First-principles data

a single interstitial Pt atom in a-Ta$_{75}$Si$_{25}$ (inserted into the largest voids, then relaxed, average over sites) was studied in DFT-r2SCAN (remark: a learned potential made the glass), where its net atomic charge of Pt at its resting site from Bader analysis equals -1.88 e, its atoms-in-molecules (AIM) volume of Pt at its stable site equals 20.8 Å3, its magnetic moment of Pt at its equilibrium site equals 0 μ_B and its distance from Pt to its nearest neighbor at rest equals 2.42 Å.
Within r2SCAN on r2SCAN+rVV10 geometries, one Kr atom in amorphous Al2SiO5 (remark: not checked against measurements; a learned potential made the glass; in some cells counted from a lower form of the glass, or one of the path's saddles is unconfirmed, so the barrier may be too low) is found to have a median diffusion activation energy E$_D$ (5 cells, maximum along the most favourable pathway through the glass, measured from the most stable site) of 3.53 eV.
Within rev-vdW-DF2, adsorbed SiCH₃ on Si-terminated NbSi₂(10-12) carrying 9.8 pre-adsorbed C per nm² (simulation cell of 1.53 nm² in the surface plane) (remark: the surface itself rearranges; the layer rearranges into a lower form than its reference; the search may have missed a lower arrangement of the layer; may include a further rebuilding of the surface; the layer is metastable) is found to have a shortest bond from adsorbate Si to surface Si of 2.29 Å, a d(C–H) in the adsorbate of 1.10 Å and a d(C–Si) in the adsorbate of 1.88 Å.
Within LAK with a full core hole on r2SCAN geometries, an O atom (neighbours Ga at 1.88 Å (which has 4 O), In at 2.14 Å (6 O), In at 2.23 Å (5 O), Ga at 2.24 Å (5 O)) in amorphous oxide with a metal composition of In:Ga:Zn = 3:2:1 (undefected host, quenched structure no. 2, broadening width 1 eV, energies corrected to reproduce the experimental peak in ZnO) (remark: not checked against measurements; a learned potential made the glass) is found to have an O K-edge σ$_{abs}$ at peak 1 of 3 of 1.24 Mb, an O K-edge absorption cross section at the 2nd of 3 peaks of 0.76 Mb and a peak absorption cross section σ$_{peak}$ at the oxygen K edge (3rd peak out of 3) of 0.44 Mb.
Within RPBE//rev-vdW-DF2, Al(CH3CH(CH2)CH3)3 adsorbed on Al-terminated RuAl(100) precovered with 13.6 O per nm² (1.61 nm² surface supercell) (remark: the same calculation in rev-vdW-DF2 missed its lab check on clean surfaces; the surface itself rearranges; the layer rearranges into a lower form than its reference; an adsorbed state may be short-lived; the search may have missed a lower arrangement of the layer; may include a further rebuilding of the surface; the clean surface was searched harder than the layer; it binds differently on the clean surface) is found to have a coverage-induced change in adsorption energy from the clean surface (positive if weaker) of 0.07 eV.
the wet-etch step in which H$_2$SO$_4$ in water breaks the Ga-N bond of the GaN cluster model Ga(OH)$_2$(H$_2$O)-NHGa(OH)$_2$(H$_2$O) (3 extra explicit H2O, [preassociated etchant] = 1 M, via initial coordination of the entering group to the metal) was studied in PBE0-D3(BJ)/SMD//B3LYP-D4 (remark: this method missed its lab check; the change with temperature is unreliable; the metal has fewer neighbors than in many solids, so may react far more easily than its film; the metal may hold too few waters; ωB97M-V's barriers on metals are below measured ones; forms with a further bridge, which can be much lower, were left out), where its log₁₀(k$_{TST}$/s⁻¹) per bond (80 °C, [preassociated etchant] = 1 M) equals 2.7 and its log₁₀(k$_{TST}$/s⁻¹) per bond (160 °C, [preassociated etchant] = 1 M) equals 4.7.
layered hexagonal (held flat) Zn0.67Mg0.33O with Ti on 4.17% of the cation sites and compensating vacancies on 4.17% of the cation sites (stress-free, one quasi-random Zn28Mg16Ti2O48 cell) was studied in HSE06 on r2SCAN+rVV10 geometries (remark: not checked against measurements), where its relative energy (wurtzite phase = 0) equals 19.2 meV per formula unit.
A substitutional Li impurity at the Zn site paired with a substitutional Al impurity at the Zn site in InGaZnO$_4$ (space group #10) (Ga and Zn ordered in rows, charge +1, spin 1/2, about C1 symmetry, nucleus: In with 6 O at 2.15 to 2.26 Å, 3.12 Å from the atom with the most spin) was studied in r2SCAN on HSE06 geometries (remark: the isotropic part lacks core polarization), where its isotropic part of the ¹¹⁵In hyperfine interaction equals -16.2 MHz and its anisotropic ¹¹⁵In hyperfine interaction constant b (A∥ = a + 2b) equals -0.47 MHz.
an isolated slab with 6 metal-atom layers built from bulk ferroelectric Pca21 ZrO$_2$ in the (111) orientation (P along c, 1 × (+OH⁻ positive face, +H⁺ negative face), 1 Sr-for-Zr substitution and 1 V_O per 46 Å² surface cell, dopants in the inner middle layers) was studied in r2SCAN+rVV10 (remark: not checked against measurements; the doped film is only metastable; sensitive to the arrangement of H; the k-mesh can miss a band edge), where its ionisation energy of the positively polarised face equals 6.52 eV, its ionisation potential at the negatively polarised face equals 5.96 eV, its EA of the positively polarized surface equals 2.65 eV, its electron affinity of the negative polar surface equals 2.08 eV and its calculated energy band gap (counting any surface states) equals 3.88 eV.
The reaction SiHMe3 → SiMe3* + H* (dissociative adsorption) on clean tantalum (110) surface (surface cell area 1.23 nm²) was studied in rev-vdW-DF2//r2SCAN+rVV10 (remark: not checked against measurements), where its E(product) − E(separated reactants) equals -1.91 eV and its reaction energy at the most stable site found, from separated reactants to product equals -2.03 eV.
Within rev-vdW-DF2//r2SCAN+rVV10, the etch step HF(g) → F (on 1 Ga) + H (on 1 Sb) (HF splitting its H-F bond, starting over Ga and Sb) on pristine GaSb(110) (1.58 nm² supercell) (remark: not checked against measurements) is found to have an activation energy from the adsorbed state of 0.43 eV, a barrier height relative to the separated reactants of 0.04 eV and a reverse barrier height of 0.43 eV.
Within PBEsol (partly with r2SCAN force constants) + T-matrix and Boltzmann transport, a substitutional Pd impurity at the Ga site in β-Ga$_2$O$_3$ (space group #12) (q = +1 defects on Ga(oct) sites at 1E20/cm³, excl. free-carrier scattering) (remark: the same calculation in r2SCAN missed its lab check on dopants that give free carriers; the defect's scattering is probably a little low; the longest shear waves are probably too slow) is found to have an average phonon-defect scattering rate at 1 THz of 0.19 ns⁻¹.
FeAl (space group Pm-3m) (in tension along [111], other stresses relaxed) was studied in DFT-r2SCAN (remark: a lower, probably false magnetic state was set aside; run without spin, though a magnetic state lies lower at the highest stress; past the first instability in r2SCAN), where its d$_{min}$(Fe–Al) at peak stress (neighbor pairs of the unstrained lattice) equals 2.44 Å, its length of the longest original Fe–Al bond at the stress maximum equals 3.07 Å, its min. Fe-Fe distance at max. stress (neighbors defined at zero strain) equals 3.01 Å, its maximum Fe-Fe distance at maximum stress among pairs that are neighbors at zero strain equals 3.01 Å, its min. Al-Al distance at max. stress (neighbors defined at zero strain) equals 3.01 Å and its maximum Al-Al distance at maximum stress among pairs that are neighbors at zero strain equals 3.01 Å.
the reaction Al(CH3)2Cl* + CuCl* → Al(CH3)2Cl2* + Cu* on Al/Cu-terminated θ-CuAl2(101) was studied in harmonic transition-state theory on optB88-vdW//rev-vdW-DF2 (remark: the same calculation in rev-vdW-DF2 missed its lab check on barriers; the surface itself rearranges; the path's real top is probably higher; only an estimate, as no saddle converged), where its log10 of the forward rate constant in s⁻¹ at 200 °C, per site at unit coverages equals 7.8, its log10 of the forward rate constant in s⁻¹ at 300 °C, per site at unit coverages equals 8.6, its log10 of the forward rate constant in s⁻¹ at 400 °C, per site at unit coverages equals 9.1 and its common logarithm of the rate constant of the back reaction in s⁻¹ per site, at 300 °C and unit coverages equals 10.0.
A surface F atom (bonded to Hf; 1.8 Å below the adsorbate-free surface's top heavy atom) beside intact adsorbed EtSH on F/a-HfO$_2$ at 6.7 F atoms nm⁻² (areal coverage of 0.84 per square nanometer) was studied in r2SCAN ΔSCF on r2SCAN+rVV10 geometries (remark: its lab check passed, but had no case like this; one small patch, and a learned potential made the glass; the surface is metastable, as it has a lower form), where its F 1s BE (vs. E$_{vac}$ of the adsorbate-free surface, one-point calibration to experiment) equals 690.28 eV.
SiH$_3$N(CH$_3$)$_2$(g) + CH$_3$SH(g) → SiH$_2$(N(CH$_3$)$_2$)(SCH$_3$)(g) + H$_2$(g) was studied in ωB97M-V//ωB97X-D3(BJ), where its Δ$_r$H(298 K) equals -56.9 kJ mol⁻¹, its Gibbs free energy of reaction at 100 °C and 1 bar equals -39.9 kJ mol⁻¹, its Gibbs free energy of reaction at 200 °C and 1 bar equals -35.0 kJ mol⁻¹, its Gibbs free energy of reaction at 300 °C and 1 bar equals -30.3 kJ mol⁻¹ and its Gibbs free energy of reaction at 400 °C and 1 bar equals -25.7 kJ mol⁻¹.
the reaction Rh(acac)(CO)2* + H* → Rh(CO)2* + Hacac* on Rh(211) precovered with 11.2 H per nm² (1.78 nm² cell, Hacac: acetylacetone (enol), acac: acetylacetonate) was studied in rev-vdW-DF2 (remark: the barrier may be too low, as DFT didn't follow the whole path; DFT didn't follow the whole path), where its d$_{TS}$(Rh-O), breaking bond equals 2.43 Å, its d$_{TS}$(O-H), forming bond equals 1.38 Å, its imaginary frequency of the transition state (magnitude, rigid slab) equals 784 cm-1, its transition-state net Bader charge of the adsorbate equals -0.36 e and its zero-point energy correction to the forward activation energy equals -0.08 eV.
gaseous Ti(NH2)2(NMe2) (name: diamido(dimethylamido)titanium) was studied in binary-encounter-Bethe (BEB) theory on G0W0 levels//ωB97X-D3(BJ) (remark: not checked against measurements), where its total electron-impact ionization cross section at the peak equals 19.1 Å² and its electron energy E$_{max}$ at peak ionization cross section equals 74 eV.
Within r2SCAN with HSE06 band edges, a substitutional Co impurity at the Al site in rhombohedral LaAlO$_3$ (space group #167) (remark: less sure for a partly filled d or f shell; r2SCAN misplaces the host's 4f levels; the host's gap may be too narrow; this method missed its lab check) is found to have a transition level ε(+/0) measured from the VBM of 1.36 eV, a transition level ε(+/0) measured down from the CBM of 3.96 eV, a transition level ε(0/−) measured from the VBM of 3.26 eV, a transition level ε(0/−) measured down from the CBM of 2.06 eV, a transition level ε(−/2−) measured from the VBM of 4.76 eV and a transition level ε(−/2−) measured down from the CBM of 0.56 eV.
Within HSE06 ΔSCF on r2SCAN geometries, a C vacancy paired with a substitutional Ga impurity at the Si site in 4H-SiC (4H polytype, charge -1, on the C site with 4 Si at 1.89 Å and the Si site with 4 C at 1.89 to 1.90 Å, atom: Si with 3 C at 1.88 to 1.97 Å, 1.9 Å from the defect) (remark: such values missed their lab check; the frozen core may make Si's shifts 10 to 20% too large) is found to have a Si 2p core-level shift relative to the same site in the perfect crystal of -1.28 eV and a Si 2p binding energy minus its site-averaged value in the defect-free lattice of -1.26 eV.
Within DFT-r2SCAN, an In atom (bonded to 5 O; 3.40 Å from the defect) at an O vacancy (charge +2; the missing O was bonded to 2 In and 1 Ga; nearest metals In at 2.3 Å, In at 2.4 Å, Ga at 3.3 Å, In at 3.4 Å and In at 3.6 Å) in amorphous In-Ga oxide (In:Ga = 1:1) (remark: such values missed their lab check, which had only other elements; a learned potential made the glass) is found to have a ¹¹⁵In quadrupolar coupling constant C_Q of 91 MHz and an electric field gradient asymmetry parameter of 0.52.
Within transition-state theory on r2SCAN+rVV10, single Br atom on free-standing graphene, divacancy with 4 rim C → O substitutions (remark: not checked against measurements; bonds of the sheet break open; the atom probably desorbs more easily than it passes; rough, by a factor of ten or more; no tunnelling) is found to have a decimal logarithm of the 25 °C crossing rate in s⁻¹ over the through-sheet barrier from the as-landed state of -44.9, a log10 of the pre-exponential factor in s⁻¹ for permeation through the sheet starting where the guest lands, 25 °C of 11.0, a decimal logarithm of the 400 °C crossing rate in s⁻¹ over the through-sheet barrier from the as-landed state of -13.7 and a log10 of the pre-exponential factor in s⁻¹ for permeation through the sheet starting where the guest lands, 400 °C of 11.1.
A substitutional Na impurity at the Al site in alpha-Al$_2$O$_3$ (space group #167) (total magnetization (μB): 3 for q = +1, 2 for q = 0) was studied in DD-r2SCAN (remark: the spin is unsure; such values missed their lab check), where its vertical transition energy for radiative electron capture, initial charge state +1 equals 6.74 eV, its optical ionization energy (vertical) for electron detrapping from charge 0 equals 9.86 eV, its vertical photoluminescence energy for hole capture at charge 0 equals 0.29 eV and its vertical valence-band-to-defect transition energy, initial charge +1 equals 3.41 eV.
a Si vacancy with added H near the interface of HfSiO4 on Si(001) (3.1 Å into the Si from interface 1, the upper (001) face of Si against HfSiO4) was studied in DFT-HSE06 (remark: one site in one model), where its integrated spin density in charge state -1 equals 0.00 μ_B, its d$_{min}$ of the H atom (bond to Si, q = -1) equals 1.488 Å and its IAO charge on the hydrogen atom (q = -1) equals -0.11 e.
Within HISS, oxygen vacancy (V_O) in the vicinity of the Al$_2$O$_3$/In$_{0.5}$Ga$_{0.5}$As(110) interface (2.5 Å into the amorphous Al2O3 from interface 2, the lower (110) face of In0.5Ga0.5As against Al2O3, at a site bonded to 3 Al, Fermi level at the VBM of In0.5Ga0.5As, against O2 molecules) (remark: one site in one model; includes a wider rearrangement of the stack; not converged with the cell's size; a lower structure may be missing; not checked against measurements) is found to have a formation energy (q = +2) of 5.25 eV.
Within RPBE, an individual V atom on the (100) surface of Mo (remark: the same calculation in r2SCAN+rVV10 missed its lab check on barriers) is found to have an activation energy for adatom hopping along the easiest direction of 0.936 eV.
palladium diffusion along the Σ5 (310)[001] symmetric tilt grain boundary in fcc copper was studied in RPBE (remark: the same calculation in r2SCAN missed its lab check), where its ΔE for moving the solute from its most stable bulk Cu site to the segregation site (negative = downhill) equals -0.34 eV.
Within DFT-r2SCAN, a Ga atom (bonded to 4 O; 3.91 Å from the defect) at interstitial H (charge +1; as a hydroxyl; nearest metals Ga at 2.5 Å, Ga at 2.6 Å, Ga at 2.6 Å, Ga at 3.1 Å and Ga at 3.2 Å) in amorphous oxide with a metal composition of In:Ga:Zn = 1:4:1 (remark: not checked against measurements; a learned potential made the glass; without the cell's charged background, about 0.2 eV higher per unit of positive charge; with the core hole its sign may differ) is found to have a ΔE$_B$(Ga 1s, initial state) with respect to the pristine-film Ga average of 0.61 eV and a Ga 1s binding energy shift without final-state effects, relative to the same atom in the absence of the defect of 0.07 eV.
An I atom (bonded to Hf, and to Zr of the surface; accepting an H bond from O; one of 2 alike) of intact adsorbed HfI4 on ZrO$_2$(-111) (monoclinic, hydroxylated, bridging OH at 4.5 nm⁻²) (areal coverage of 0.75 per square nanometer) was studied in r2SCAN ΔSCF on r2SCAN+rVV10 geometries (remark: not checked against measurements; a bond of the surface opens), where its I 3d5/2 core-level shift (CLS) from the line of I bound to Hf in gas-phase HfI$_4$ equals -2.32 eV, its ΔBE_initial(I 3d5/2) vs. I bonded to Hf in HfI$_4$(g) equals -1.23 eV and its final-state contribution to the I 3d5/2 core-level shift relative to I bonded to Hf in gas-phase HfI$_4$ equals -1.09 eV.
A Zn atom (bonded to 3 O at 1.91 to 1.96 Å) in amorphous Ga-Zn mixed oxide with a molar Ga-to-Zn ratio of 2:1 (no defects, quench #4) was studied in LAK on r2SCAN geometries (remark: such values missed their lab check; a learned potential made the glass), where its C_Q (e²qQ/h) of ⁶⁷Zn equals 44.4 MHz.
a Se vacancy near the interface of a-Al$_2$O$_3$ on single-layer WSe$_2$ (distance 1.6 Å from interface 1 into the WSe$_2$ monolayer, site bonded to 3 W atoms) was studied in TASK (remark: one site in one model; one charge is only metastable; includes a wider rearrangement of the stack; the same calculation in HSE06 missed its lab check), where its -1/-2 transition energy above the valence-band top of single-layer WSe$_2$ equals 1.87 eV.
Within DFT-HSE06, a substitutional Ga impurity at the Si site paired with a substitutional As impurity at the Si site in quartz (SiO$_2$) (space group #154) (charge +1, spin 1/2, about C1 symmetry, nucleus: Si with 4 O at 1.59 to 1.70 Å, 1.7 Å from the atom with the most spin) (remark: HSE06, which gave the structure, may spread the hole too far; the isotropic part lacks core polarization) is found to have an A$_{iso}$(²⁹Si) of 30.4 MHz and a ²⁹Si anisotropic hyperfine parameter b (with A∥ = a + 2b) of -0.67 MHz.